r²SCAN+rVV10 with HSE06 band edges run on C16H6O8Pb2 in C2/m, Pb vacancy, in equilibrium with the phases into which the crystal would decompose (remark: further charges may be stable) finished: defect formation energy at the valence band maximum (q = -2) = 6.43 eV
r²SCAN+rVV10 with HSE06 band edges run on AgBa2Sb in Fm-3m, #225, selenium on the antimony site, optimal growth conditions for forming the defect finished: defect formation energy at the valence band maximum (q = +1) = 0.64 eV, defect formation energy at the valence band maximum (q = 0) = 1.11 eV
r²SCAN+rVV10 with HSE06 band edges run on BaHgSe2 in Pmc21, interstitial H, in the growth that favours it most finished: defect formation energy at the valence band maximum (q = +1) = 0.21 eV, defect formation energy at the valence band maximum (q = -1) = 2.62 eV
r²SCAN+rVV10 run on Bi2GeS4 in Pnma, #62 finished: minimum germanium–sulfur bond distance d_min = 2.38 Å, minimum bismuth–sulfur bond distance d_min = 2.66 Å
r²SCAN with HSE06 band edges run on tetragonal TiBaO3, sulfur on the oxygen site, Wyckoff position 1b at (0.5, 0.5, 0.04) (remark: By its imaginary polar vibration the perfect crystal would distort at 0 K, and these numbers are for the undistorted form) finished: no. of unpaired e⁻ (charge +3) = 1, no. of unpaired e⁻ (charge +2) = 0.00, no. of unpaired e⁻ (charge 0) = 0.00
DFT (r2SCAN) run on ZnCdGe2As4 in I-4, #82, (110) surface plane, terminated by As over ZnGe, from the bulk band edges finished: E_vac − E_VBM = 5.10 eV
DFT (r2SCAN) run on Al2V3C in P4132, #213, (110) surface plane, terminated by 2 V over 2 Al finished: directionally averaged tensile surface stress = 1.5 N/m
DFT (r2SCAN) run on V5SiC2 in I4/mcm, #140, (101) surface plane, terminated by V over V and C finished: work function Φ = 3.66 eV
r²SCAN with HSE06 band edges run on BeCdS2 in I-42d, #122, fluorine on the sulfur site (remark: further charges may be stable) finished: photoluminescence linewidth at room temperature for recombination of a valence-band hole with the defect in charge state -1 = 0.42 eV
DFT (r2SCAN) run on Sr0.371Ba0.629O2 in I4/mmm, #139, randomly substituted solid solution finished: mean separation between nearest-neighbor strontium and oxygen atoms = 2.68 Å, mean separation between nearest-neighbor barium and oxygen atoms = 2.76 Å
DFT (r2SCAN) run on L12 ScPd3 in Pm-3m, Pd and Sc on each other's sites, charge: 0 finished: energy required to interchange two atoms on nearby lattice sites = 1.88 eV
DFT (r2SCAN) run on NbCoP in Pnma, (001) surface, ending in Nb over P finished: shift of the outer Nb atoms toward the vacuum, relative to the slab midplane = -0.12 Å
hybrid DFT (HSE06) run on baddeleyite-type HfO2, complex formed by an oxygen monovacancy and sulfur on the oxygen site (remark: S_O–v_O(+6) is lower with its parts further apart; S_O–v_O(+6) has rearranged away from the named sites; S_O–v_O(+6) may not be converged; the host may rearrange around S_O–v_O(+6); a level of S_O–v_O may be missing) finished: (6+/4+) transition level above the valence band = 0.67 eV, (6+/4+) transition level below the conduction band = 5.02 eV
DFT (r2SCAN) run on Sn3PdSr in I4mm, #107, isolated Mn solute atom (remark: it replaces Pd) finished: solution energy E_sol at solute saturation = 0.50 eV, volume change of the host lattice = 5.5 Å³ per solute atom, solute magnetic moment = 3.8 Bohr magnetons
r²SCAN+U run on MgVO3 in Cmcm, neutral O vacancy, site 4c at 0 0.27 0.25, O-rich finished: net magnetic moment change Δμ = 2 Bohr magnetons
r²SCAN with HSE06 band edges run on Ta2CdBa3O9 in P-3m1, #164, nitrogen on the oxygen site, Wyck. 3e, frac. coords [0.5, 0, 0] (remark: further charges may be stable) finished: FWHM at room temperature of the luminescence from electron capture by a centre of charge 0 = 0.67 eV
r²SCAN+rVV10 run on W2N3 in P63/mmc finished: computed monolayer energy gap = 0.00 eV
r²SCAN+rVV10 with HSE06 band edges run on SnCuLa3Se7 in P63, #173, fluorine on the selenium site, 6c position, (x, y, z) = (0.1, 0.25, 0.47) finished: (+/−) transition level above the valence band = 1.76 eV, (+/−) transition level below the conduction band = 0.42 eV
DFT (r2SCAN) run on Sr2ZnWO6 in I4/m, (101) surface, ending in half a plane of Zn over O finished: shift of the outer Zn atoms toward the vacuum, relative to the slab midplane = -0.61 Å
r²SCAN+U run on CoSr4O6 in R-3c, #167, (11-20) surface plane, terminated by 2 Sr over 2 O finished: μ_loc (topmost Co atoms) = 1.15 Bohr magnetons
r²SCAN with HSE06 band edges run on Sc4C3 in I-43d, #220, silicon on the carbon site, optimal growth conditions for forming the defect finished: defect formation energy at the valence band maximum (q = 0) = 2.07 eV
DFT (r2SCAN) run on BiNdBa2O6 in C2/m, #12, (100) surface plane, terminated by O over 2 Ba, from the bulk band edges (remark: 4f levels left out) finished: E_vac − E_VBM = 4.47 eV
DFT (r2SCAN) run on IrBaO2 in Cmcm, #63, (001) surface plane, terminated by a half layer of Ir over BaO2 finished: work function Φ = 3.70 eV
DFT (r2SCAN) run on InRhCa in Pnma, #62, (100) surface plane, terminated by Ca over In finished: work function Φ = 2.76 eV